With r2SCAN + one-dimensional multiphonon theory with HSE06 coupling, we obtain for the O interstitial (O<sub>i</sub>) in 2H-AlN (M<sub>tot</sub> = 0 μ_B at q = 0, M<sub>tot</sub> = 1 μ_B at q = -1) (remark: one charge is never the lowest (negative U); the carrier changes its orbital on the way; one vibration describes it poorly; from an extrapolated curve; such values missed their lab check badly, and real capture can be far faster) a direct multiphonon capture cross-section at 300 K (electron capture at charge 0) of 8.4e-23 cm².

Calculations on the H interstitial next to substitutional Ga on the Si site (H<sub>i</sub>–Ga<sub>Si</sub>) in 4H-SiC (at a cubic (k) Si lattice site, total spin moment 1 μB in the -1 charge state and 0 μB in the -2 charge state) with HISS + one-dimensional multiphonon theory with HSE06 coupling (remark: one charge is never the lowest (negative U); the pair isn't bound at some charges; such values missed their lab check badly, and real capture can be far faster) yield a direct multiphonon capture cross-section at 300 K (electron capture at charge -1) of 2.7e-18 cm².

With r2SCAN + one-dimensional multiphonon theory with HSE06 coupling, we obtain for the In vacancy next to a Ga antisite on the Zn site (V<sub>In</sub>–Ga<sub>Zn</sub>) in InGaZnO<sub>4</sub> (P2/m, No. 10) (cation-ordered model, 6-fold O-coordinated In site, mean neighbour distance 2.19 Å, spin moment 1 μB at charge -1 and 0 μB at charge -2) (remark: such values missed their lab check badly, and real capture can be far faster) a direct multiphonon capture cross-section at 300 K (electron capture at charge -1) of 3.9e-19 cm².

Calculations on Zn on Ga's site next to a vacancy of Ga in wurtzite GaN (P63mc) (net spin 0 μB at charge 0 and 1 μB at charge -1, in a metastable form at charge -1) with HSE06 + one-dimensional multiphonon theory (remark: the same atoms are lower as another defect; other routes probably dominate; such values missed their lab check badly, and real capture can be far faster) yield a direct multiphonon capture cross-section at 300 K (hole capture at charge -1) of 9.4e-19 cm², a direct multiphonon capture cross-section at 150 K (hole capture at charge -1) of 5.2e-19 cm², a direct multiphonon capture cross-section at 450 K (hole capture at charge -1) of 2.3e-18 cm², a direct multiphonon capture coefficient at 300 K (hole capture at charge -1) of 9.4e-12 cm³/s and an activation energy of the capture cross-section near 300 K (hole capture at charge -1) of 0.05 eV.

With HISS + one-dimensional multiphonon theory with HSE06 coupling, we obtain for the In vacancy next to substitutional Ga on the In site (V<sub>In</sub>–Ga<sub>In</sub>) in bixbyite In<sub>2</sub>O<sub>3</sub> (In sites with 6 O ligands, mean bond length 2.18 Å, and 6 O ligands, mean bond length 2.19 Å, net spin moment 1 μB when the charge is -2 and 0 μB when it is -3, metastable geometry at charge -2) (remark: one charge is never the lowest (negative U); the host also self-traps holes; from an extrapolated curve; such values missed their lab check badly, and real capture can be far faster) a direct multiphonon capture cross-section at 300 K (hole capture at charge -3) of 1.7e-15 cm².

With HSE06 + one-dimensional multiphonon theory, we obtain for the H interstitial next to a Si antisite on the N site (H<sub>i</sub>–Si<sub>N</sub>) in β-Si<sub>3</sub>N<sub>4</sub> (3-coordinate N site, mean N–Si bond length 1.74 Å, spin-only moments 1 μB (charge -1) and 0 μB (charge -2), charge -2 in a higher-lying local minimum) (remark: one charge is never the lowest (negative U); the pair isn't bound at some charges; depends on where the coupling is taken; such values missed their lab check badly, and real capture can be far faster) a direct multiphonon capture cross-section at 300 K (electron capture at charge -1) of 9.9e-18 cm², a direct multiphonon capture cross-section at 150 K (electron capture at charge -1) of 1.3e-18 cm², a direct multiphonon capture cross-section at 450 K (electron capture at charge -1) of 2.5e-17 cm², a direct multiphonon capture coefficient at 300 K (electron capture at charge -1) of 1.4e-10 cm³/s and an activation energy of the capture cross-section near 300 K (electron capture at charge -1) of 0.07 eV.

Calculations on the Ga vacancy next to substitutional Hf on the Ga site (V<sub>Ga</sub>–Hf<sub>Ga</sub>) in monoclinic Ga<sub>2</sub>O<sub>3</sub> (Ga sites with 4 O ligands, mean bond length 1.84 Å, and 4 O ligands, mean bond length 1.84 Å, net spin moment 1 μB when the charge is -1 and 0 μB when it is -2, metastable geometry at charge -1) with r2SCAN + one-dimensional multiphonon theory with HSE06 coupling (remark: it has rearranged away from the named sites; one charge is never the lowest (negative U); the host also self-traps holes; from an extrapolated curve; near or past the s-wave limit, so it only shows fast capture; such values missed their lab check badly, and real capture can be far faster) yield a direct multiphonon capture cross-section at 300 K (hole capture at charge -2) of 1.6e-13 cm².

Calculations on the H interstitial (H<sub>i</sub>) in zinc-blende GaP (net magnetization 0 μB (q = +1), 1 μB (q = 0), metastable geometry for q = +1) with HISS + one-dimensional multiphonon theory with HSE06 coupling (remark: one charge is never the lowest (negative U); from an extrapolated curve; other routes probably dominate; such values missed their lab check badly, and real capture can be far faster) yield a direct multiphonon capture cross-section at 300 K (electron capture at charge +1) of 9.3e-18 cm².

With DD-r2SCAN + one-dimensional multiphonon theory with HSE06 coupling, we obtain for the Cr interstitial next to Zn on a lattice site (Cr<sub>i</sub>–Zn<sub>Si</sub>) in diamond cubic Si (Fd-3m, No. 227) (M<sub>tot</sub> = 4 μ_B at q = 0, M<sub>tot</sub> = 5 μ_B at q = -1) (remark: from an extrapolated curve; depends on where the coupling is taken; such values missed their lab check badly, and real capture can be far faster) a direct multiphonon capture cross-section at 300 K (electron capture at charge 0) of 7.8e-17 cm².

With HSE06 + one-dimensional multiphonon theory, we obtain for the H interstitial next to the Hf vacancy (H<sub>i</sub>–V<sub>Hf</sub>) in baddeleyite-type HfO<sub>2</sub> (net magnetization 0 μB (q = -1), 1 μB (q = -2), metastable geometry for q = -2) (remark: one charge is never the lowest (negative U); the carrier changes its orbital on the way; one vibration describes it poorly; the host also self-traps holes; other routes probably dominate; such values missed their lab check badly, and real capture can be far faster) a direct multiphonon capture cross-section at 300 K (hole capture at charge -2) of 6.3e-21 cm², a direct multiphonon capture cross-section at 450 K (hole capture at charge -2) of 2.5e-18 cm², a direct multiphonon capture coefficient at 300 K (hole capture at charge -2) of 4.1e-14 cm³/s and an activation energy of the capture cross-section near 300 K (hole capture at charge -2) of 0.46 eV.

With HISS + one-dimensional multiphonon theory with HSE06 coupling, we obtain for substitutional F on the O site (F<sub>O</sub>) in θ-Al<sub>2</sub>O<sub>3</sub> (3-coordinate O site, mean O–Al bond length 1.79 Å, spin-only moments 1 μB (charge 0) and 0 μB (charge -1), charge -1 in a higher-lying local minimum) (remark: one charge is never the lowest (negative U); such values missed their lab check badly, and real capture can be far faster) a direct multiphonon capture cross-section at 300 K (electron capture at charge 0) of 1.5e-14 cm².

With HSE06 + one-dimensional multiphonon theory, we obtain for Al on Si's site next to Sn on Si's site in alpha-quartz SiO2 (P3221) (net spin 1 μB at charge 0 and 0 μB at charge -1) (remark: the pair isn't bound at some charges; from an extrapolated curve; near or past the s-wave limit, so it only shows fast capture; depends on where the coupling is taken; such values missed their lab check badly, and real capture can be far faster) a direct multiphonon capture cross-section at 300 K (hole capture at charge -1) of 3.3e-13 cm², a direct multiphonon capture cross-section at 150 K (hole capture at charge -1) of 5.4e-13 cm², a direct multiphonon capture cross-section at 450 K (hole capture at charge -1) of 2.8e-13 cm², a direct multiphonon capture coefficient at 300 K (hole capture at charge -1) of 1.9e-06 cm³/s and an activation energy of the capture cross-section near 300 K (hole capture at charge -1) of -0.01 eV.

With r2SCAN + one-dimensional multiphonon theory with HSE06 coupling, we obtain for the O vacancy next to substitutional Mg on the Hf site (V<sub>O</sub>–Mg<sub>Hf</sub>) in ordered Hf<sub>0.5</sub>Zr<sub>0.5</sub>O<sub>2</sub> (Pc, No. 7) (O site, CN = 2 Hf + 1 Zr, ⟨d⟩ = 2.11 Å, M = 0 μB (q = 0) and 1 μB (q = -1)) (remark: near or past the s-wave limit, so it only shows fast capture; such values missed their lab check badly, and real capture can be far faster) a direct multiphonon capture cross-section at 300 K (electron capture at charge 0) of 3.1e-14 cm².

With DD-r2SCAN + one-dimensional multiphonon theory with HSE06 coupling, we obtain for vanadium (V, which isn't a vacancy) on Y's site in cubic Y2O3 (Ia-3) (on the Y site with 6 O neighbours at a mean 2.28 Å, net spin 0 μB at charge +2 and 1 μB at charge +1) (remark: the host also self-traps holes; such values missed their lab check badly, and real capture can be far faster) a direct multiphonon capture cross-section at 300 K (hole capture at charge +1) of 3.2e-22 cm².

Calculations on substitutional Ni on the Ti site (Ni<sub>Ti</sub>) in rutile TiO<sub>2</sub> (P4<sub>2</sub>/mnm, No. 136) (M<sub>tot</sub> = 1 μ_B at q = -1, M<sub>tot</sub> = 2 μ_B at q = -2) with r2SCAN + one-dimensional multiphonon theory with HSE06 coupling (remark: the carrier changes its orbital on the way; depends on the cell's size; the host also self-traps holes; from an extrapolated curve; other routes probably dominate; such values missed their lab check badly, and real capture can be far faster) yield a direct multiphonon capture cross-section at 300 K (hole capture at charge -2) of 6e-19 cm².

With DD-r2SCAN + one-dimensional multiphonon theory with HSE06 coupling, we obtain for substitutional Ag on the Zn site (Ag<sub>Zn</sub>) in zinc-blende ZnS (M<sub>tot</sub> = 2 μ_B at q = +1, M<sub>tot</sub> = 1 μ_B at q = 0) (remark: from an extrapolated curve; such values missed their lab check badly, and real capture can be far faster) a direct multiphonon capture cross-section at 300 K (hole capture at charge 0) of 3.2e-14 cm².

With DD-r2SCAN + one-dimensional multiphonon theory with HSE06 coupling, we obtain for Re on Sn's site in rutile SnO2 (P42/mnm) (net spin 2 μB at charge +1 and 3 μB at charge 0) (remark: other routes probably dominate; depends on where the coupling is taken; such values missed their lab check badly, and real capture can be far faster) a direct multiphonon capture cross-section at 300 K (electron capture at charge +1) of 7.9e-18 cm².